low-density a-InGaZnO4 model with ρ = 5.53 g·cm⁻³, O atom (neighbours Zn at 1.98 Å (which has 4 O), Zn at 2.04 Å (3 O), In at 2.13 Å (4 O), In at 2.28 Å (5 O); 3.39 Å from the defect) at an O vacancy (charge +1; the missing O was bonded to 1 Ga and 2 Zn; nearest metals Ga at 1.6 Å, Zn at 1.9 Å, Ga at 3.0 Å, Zn at 3.2 Å and Ga at 3.7 Å)
functional: HSE06 on r²SCAN geometries
remark: not checked against measurements; a learned potential made the glass; this form is never the stable one in HSE06
¹⁷O isotropic hfcc: -51.2 MHz
smallest-magnitude ¹⁷O A-tensor principal component: -41.4 MHz
¹⁷O hyperfine principal value (intermediate in magnitude): -41.7 MHz
oxygen-17 principal hyperfine parameter A of largest magnitude: -70.5 MHz

added nitrogen atom in amorphous MoN, avg. over cells, w/o tunneling
functional: PBEsol + harmonic transition-state theory on rescaled r²SCAN geometries and vibrations
remark: not checked against measurements; the glass itself settled at a saddle, which makes this unsure; a most stable site has a host atom moved to another place, and a lower one may have been missed; one hop may have a higher saddle; the chain of hops may not join up in DFT; leaves out a cell with no converged saddle; exchange with the host's own atoms wasn't searched, and may be easier; for H in metallic glasses such barriers are mostly above the measured ones; a learned potential made the glass; may be off by several orders of magnitude
diffusion coefficient at 25 °C as log₁₀(D/(m²/s)): -51.2
diffusion coefficient at 100 °C as log₁₀(D/(m²/s)): -42.3
diffusion coefficient at 400 °C as log₁₀(D/(m²/s)): -26.4

orthorhombic Ta3N5, substitutional B on the N site (B_N), 4c Wyckoff site, 4 Ta neighbors, mean distance 2.14 Å
functional: DD-RSH-CAM
shortest B–N bond length, q = +6: 1.47 angstrom
B dopant offset from the lattice site at q = +6: 3.20 angstrom
shortest B–N bond length, q = +5: 1.47 angstrom
B dopant offset from the lattice site at q = +5: 3.20 angstrom
shortest B–N bond length, q = +2: 1.43 angstrom
B dopant offset from the lattice site at q = +2: 2.30 angstrom

*CCCHCHCCHO → *CCCHCHCCO + *H over Mo(111)
functional: harmonic transition-state theory on rev-vdW-DF2
remark: this method missed its lab check on barriers
log10(k1/s⁻¹), forward step, T = 200 °C: 11.0
log10(k1/s⁻¹), forward step, T = 300 °C: 11.4
log10(k1/s⁻¹), forward step, T = 400 °C: 11.7
common logarithm of the rate constant of the back reaction in s⁻¹ per site, at 300 °C and unit coverages: 4.9

the 180° domain wall on (010) in polar orthorhombic (Pca21) ZrO2, with the tetragonal pattern kept and the polar layers shifted by half a cell, strained across the polar axis by +3% along a and 0% along b
functional: r2SCAN meta-GGA
remark: not checked against measurements
γDW: 207.1 mJ/m²
barrier for rigid one-step wall motion, O staying in its cation tetrahedron: 6.4 mJ/m²
polarization change across the domain wall, O staying in its cation tetrahedron: 86.1 μC/cm2

Rh (Fm-3m), free-standing 1.35 nm thick (110) film, 10 atomic layers, 300 K, current along [001]
functional: PBEsol on rescaled r²SCAN geometries
remark: not checked against measurements; functionals differ widely on its moments
ballistic conductance per unit width at E − EF = -0.2 eV: 24.2 G₀/nm
ballistic conductance per unit width at E − EF = -0.1 eV: 23.4 G₀/nm
ballistic conductance per unit width at E − EF = +0.1 eV: 25.7 G₀/nm
ballistic conductance per unit width at E − EF = +0.2 eV: 28.1 G₀/nm

amorphous Al2O3 with 7.2×10¹⁴ OH/cm², reaction O-H* + Hf(MeCp)2Me(OMe) → O-Hf(MeCp)2(OMe)* + CH4 (Hf(MeCp)2Me(OMe) = methoxo(methyl)bis(methylcyclopentadienyl)hafnium), A = 2.22 nm² per cell
functional: r²SCAN+rVV10
remark: one patch of a glass that a learned potential made; the slab has a lower form
d(Hf–O) of the new bond in the product: 1.94 angstrom

organosilicate glass (SiCOH) with two methyl groups to three Si (modelled as Si27C18O45H54), reaction Si-O + HCl → Si-Cl + H-O of one molecule with one Si-O bond, at one 1.65 Å bond picked for a low transition state, with the attacked Si bonded to 3 O and 1 C, and the leaving O to 2 Si at an angle of 127° to the bond, at the transition state
functional: r²SCAN+rVV10
remark: the glass is a bond-switching model
Bader charge on Si at the site of attack: 3.04 e
AIM charge on the departing oxygen atom: -1.53 e
Bader effective charge of the Cl atom originating from the molecule: -0.74 e
net Bader charge on the transferring H: 0.66 e

monoclinic HfO2 (P21/c), Bi on Hf's site
functional: r²SCAN with HSE06 band edges
remark: spin-orbit coupling matters here, and is left out; a charge may not be stable; the host's gap may be too narrow; this method missed its lab check
(+/0) charge transition level above the VBM: 1.91 eV
(+/0) charge transition level below the CBM: 3.78 eV
(0/-) charge transition level above the VBM: 1.91 eV
(0/-) charge transition level below the CBM: 3.77 eV

pyrrole adsorbed on TiN(111), with a full layer of O in the places of the next N, and H on one O in three, 1.08 intact molecules per nm²
functional: r²SCAN+rVV10
remark: an idealized termination
net charge of the adsorbed species by Bader partitioning: 0.03 e
adsorption-induced work function change: 0.35 eV

amorphous SiO2 with 4.1×10¹⁴ OH/cm², reaction Mo(cht)(CO)3 → Mo(cht)(CO)2* + CO (Mo(cht)(CO)3 = tricarbonyl(cycloheptatriene)molybdenum) at a full inhibitor layer of acetic acid (bound by AcOH + OH* → C2H3O2* + H2O; 3.4 per nm²), 1.45 nm² slab cell, gas phase at 10 Pa
functional: transition-state theory on r²SCAN+rVV10
remark: not checked against measurements; a spectator ligand has slipped on or left its metal; a structure isn't fully relaxed; from a constrained structure, not a true saddle; one patch of a glass that a learned potential made; the slab has a lower form; with estimated vibrations
log10 A (s⁻¹), reaction from the adsorbed state, 250 °C: 12.8
common logarithm of the forward reaction rate coefficient (per second, from the adsorbed state) at 250 °C: -9.4

amorphous Si3N4, surface groups: 4.3 NH2/nm² + 4.3 NH/nm², reaction [CH3O3S]* + Ru(tmm)(CO)3 → [CH3O3S]Ru(tmm)(CO)2* + CO (Ru(tmm)(CO)3 = tricarbonyl(trimethylenemethane)ruthenium) at a full inhibitor layer of methanesulfonic acid (bound by MeSO3H + NH2* → CH3SO3* + NH3; 3.4 per nm²), 1.16 nm² slab cell, gas phase at 10 Pa
functional: transition-state theory on optB88-vdW//r²SCAN+rVV10
remark: not checked against measurements; an unconfirmed saddle; its edge-sharing tetrahedra may be unusually reactive; one patch of a glass that a learned potential made; the slab has a lower form; with estimated vibrations
log10(net TOF / s⁻¹) at 150 °C, without competing reactions: -13.8
log10(net TOF / s⁻¹) at 250 °C, without competing reactions: -11.2
log10(net TOF / s⁻¹) at 350 °C, without competing reactions: -9.4

a-In–Ga–Zn–O with cation ratio In:Ga:Zn = 2:1:2, O atom (bonded to 2 In and 2 Zn; 3.31 Å from the defect) at an O vacancy (charge +2; the missing O was bonded to 2 In and 2 Zn; nearest metals Zn at 1.8 Å, In at 2.3 Å, Zn at 2.9 Å, In at 2.9 Å and Zn at 3.2 Å)
functional: r2SCAN meta-GGA
remark: such values missed their lab check; a learned potential made the glass
C_Q (e²qQ/h) of ¹⁷O: -1.33 MHz
ηQ: 0.76

amorphous TiO2 with 4.1 OH per nm², reaction O-H* + HfCp2Cl2 → O-Hf(C5H5)Cl2* + CpH (with further changes of bonds; HfCp2Cl2 = dichlorobis(cyclopentadienyl)hafnium), 1.46 nm² cell, gas at 10 Pa
functional: transition-state theory on ωB97M-V//r²SCAN+rVV10
remark: r2SCAN+rVV10 missed its lab check on sticking probabilities; one patch of a glass that a learned potential made; other bonds change too; with estimated vibrations
log10(net TOF / s⁻¹) at 150 °C, without competing reactions: 1.3
log10(net TOF / s⁻¹) at 250 °C, without competing reactions: 2.0
log10(net TOF / s⁻¹) at 350 °C, without competing reactions: 1.3
log10(net TOF / s⁻¹) at 450 °C, without competing reactions: 0.8

Nb (Im-3m), Mo solute–vacancy exchange jump into a neighboring Nb site, jump distance 2.86 Å, fractional displacement (0.5, 0.5, 0.5)
functional: LAK + a wind-force scattering model
remark: the same calculation in r2SCAN missed its lab check; its sign is often wrong in transition metals
K (= Z*w·ρ, j ∥ jump direction, negative along the electron flow): 141 uOhm cm

O2/C49-TiSi2(021) (Si-terminated, a < c < b)
functional: detailed balance with unit sticking on r²SCAN+rVV10//rev-vdW-DF2
remark: the same calculation in rev-vdW-DF2 missed its lab check on binding energies; some starts fell apart, so it may be short-lived
base-10 logarithm of the desorption rate constant in s⁻¹ at 200 °C: -12.2
base-10 logarithm of the desorption rate constant in s⁻¹ at 300 °C: -7.3
base-10 logarithm of the desorption rate constant in s⁻¹ at 400 °C: -3.8

InF3 (01-12), reaction In* + 3 F* + TMEDA(g) → In vacancy + InF3(TMEDA)(g) (TMEDA = tetramethylethylenediamine) at a top In atom (originally bonded to 6 F), surface area of 1.17 nm² per cell
functional: HSE06-D3(BJ)//r²SCAN+rVV10
remark: not checked against measurements
overall reaction energy per removed atom: 2.55 eV

perovskite SrTiO3 with 1 Sc and 1 Nb both substituting for Ti per 4 formula units, stress-free P1 cell, most stable ordering found, pseudocubic frame with a ≤ b ≤ c
functional: PBEsol on r²SCAN+rVV10 geometries
remark: this method missed its lab check
electronic dielectric constant along a: 5.49
ion-clamped dielectric constant along b: 5.49
high-frequency dielectric constant along c: 5.59

Al_Ti at the coherent C54-TiSi2(001)/O-terminated SiO2(0001) (α-quartz) interface, one solute atom in 0.59 nm², cells matched 1:1 at the surfaces, in-plane twist 0.1°, SiO2 strains -2.9% and -3.4%, abc setting ordered shortest to longest
functional: r2SCAN meta-GGA
remark: this method missed its lab check; an idealized interface, with no sites tried inside the SiO2; the fracture surfaces are metastable; the host has moments that may be an artifact; the conductor would break within itself first; the bare oxygen-rich face may have a lower form
Δ(2γ_int) per solute atom in the Rice-Wang model, solute on the TiSi2 fracture surface (negative = embrittling): -0.38 eV
solute-induced change in the work of separation per unit area, with the solute left on the TiSi2 fracture surface: -0.10 J m-2

gaseous RuO2F2, name: difluorodioxoruthenium
functional: ωB97M-V//ωB97X-D3(BJ)
remark: not checked against measurements
IE_ad: 11.14 eV
AEA: 3.56 eV

the gas-phase dissociative electron attachment e⁻ + TeI2 → TeI⁻ + I
functional: r²SCAN-D4//ωB97X-D3(BJ)
remark: not checked against measurements
minimum energy thermochemically required for the reaction at 0 K: -0.76 eV

amorphous Ga2O3, Ga atom (neighbours O at 1.84, 1.85, 1.86 and 1.88 Å; nearest metal Ga at 3.10 Å; 4.0 Å from the defect) at an O vacancy (charge +1; the missing O was bonded to 3 Ga; nearest metals Ga at 1.7 Å, Ga at 1.9 Å, Ga at 2.0 Å, Ga at 3.1 Å and Ga at 3.4 Å)
functional: HSE06 on r²SCAN geometries
remark: a learned potential made the glass; this form is never the stable one in HSE06
s-projected atomic spin population (PAW sphere): 0.006 electrons
p-electron spin moment of the atom within its PAW sphere: 0.005 electrons
local d spin magnetization in the PAW sphere: 0.000 electrons

Cl_ad on NiSi(111) (mixed Ni/Si termination), axes b < a < c, 1.3 Cl atoms/nm², most stable site
functional: rev-vdW-DF2
remark: this method missed its lab check on pure metals
adsorption energy (Cl taken from gaseous HCl minus ½ H2, negative if exothermic): -1.58 eV

I⁻ formation from gas-phase ZrOI2⁻ by neutral loss of ZrOI
functional: ωB97M-V//ωB97X-D3(BJ)
remark: not checked against measurements
dissociation energy at 0 K: 2.96 eV

outward diffusion of O at the Si-terminated MnP-type RhSi(011) surface, axes b < a < c, 1.3 O atoms/nm², from its most stable site 2.15 to 4.3 Å deep to that up to 2.15 Å deep
functional: rev-vdW-DF2 + harmonic transition-state theory
remark: not checked against measurements; a whole plane shifted sideways, so it may depend on the slab's size
decadic logarithm of the 200 °C rate coefficient in s⁻¹: 11.2
decadic logarithm of the 300 °C rate coefficient in s⁻¹: 11.5
decadic logarithm of the 400 °C rate coefficient in s⁻¹: 11.7

a-In–Ga–Zn–O with cation ratio In:Ga:Zn = 3:1:2, Zn atom (bonded to 4 O; 3.89 Å from the defect) at an O vacancy holding one H (charge +1; as H on metal; the missing O was bonded to 2 In and 2 Zn; nearest metals Zn at 1.8 Å, In at 2.1 Å, In at 2.5 Å, Zn at 2.6 Å and In at 3.1 Å)
functional: r2SCAN meta-GGA
remark: such values missed their lab check; a learned potential made the glass
QCC C_Q for Zn-67: -14.8 MHz
ηQ: 0.86

H-terminated Ge(100)-(2×1) (one H per dimer atom), gain peak (mostly the symmetric C-H stretch of CH3 bonded to C) in the infrared difference spectrum (after less before, reacting groups only, field normal to the surface, 20 cm-1 line width) of the step Ge-H* + Hf(NEtMe)4 → Ge-Hf(NEtMe)3* + HNEtMe, in-plane cell area of 1.3 nm²
functional: r²SCAN+rVV10
remark: not checked against measurements; this method's intensities are noisy on Si and Ge, and weak ones by twofold or more; the product may have lower forms
increase in infrared intensity per cell (equivalent single line of the same height): 69 km/mol

a (101) superlattice of rutile TiO2 and HfO2, 1 and 1 cation planes in turn, stress-free, space group Pc
functional: r²SCAN+rVV10
remark: not checked against measurements
average bond length at the Ti sites: 1.951 angstrom
shortest Ti–X bond (X = any bonded atom): 1.877 angstrom
effective number of neighbours coordinating titanium: 5.5
maximum displacement of titanium atoms from their ideal sites: 0.14 angstrom
average bond length at the Hf sites: 2.073 angstrom
shortest Hf–X bond (X = any bonded atom): 2.061 angstrom

bare Ru(0001), HfCl4 adsorbed on a full inhibitor layer of butanal (bound by butanal → C4H7O* + ½ H2; 3.8 per nm²), less one molecule per cell,, 1.57 nm² cell
functional: transition-state theory on rev-vdW-DF2//r²SCAN+rVV10
remark: not checked against measurements; the inhibitors move aside, over an unknown barrier; with estimated vibrations
activation energy of non-dissociative desorption at 250 °C (Arrhenius): 2.05 eV
log10[k_des,mol (s⁻¹)] at 150 °C: -6.8
log10[k_des,mol (s⁻¹)] at 250 °C: -2.1
log10[k_des,mol (s⁻¹)] at 350 °C: 1.0

clean Si(001)-2×1, strained by −3.0% in its plane, reaction Sb (second layer) + Si (top layer) → Sb (top layer) + Si (second layer) (direct exchange between the top two layers; the two bonded atoms swap places directly, with no adatom or vacancy to help), 2.22 nm² cell
functional: rev-vdW-DF2//r²SCAN+rVV10
remark: not checked against measurements
reaction energy, E(products) − E(reactants): -1.25 eV

Y,Ta-codoped polar orthorhombic HfO2 (Pca2₁) with 6.25% Y and 6.25% Ta on the cation sites, ε_biax = +2%, (001) film, one Hf28Y2Ta2O64 SQS, monodomain, axes: 1 long, 3 along P (P = 0 in fluorite)
functional: r²SCAN+rVV10
remark: not checked against measurements
elastic tensor component C44: 90 GPa
elastic tensor component C55: 74 GPa
elastic tensor component C66: 111 GPa

initially bare Cu(100), after adsorbing 7.9 Cl per nm², removal of one surface atom as CuCl2(g), 1.01 nm² cell
functional: r²SCAN+rVV10
remark: not checked against measurements; an upper bound
E_removal (easiest site found, any ligands from the surface): 4.66 eV